Calculated properties

CdClSbSe2 (space group C2/m), same cell size and shape as CdSbS2Cl
functional: HSE06 hybrid DFT
average nearest-neighbor distance ⟨d_NN⟩: 2.655 Å
average distance from the Se site to its first coordination shell: 2.760 Å